## GaTaO4 in C2/m
r2SCAN results
ε<sub>s</sub>: 13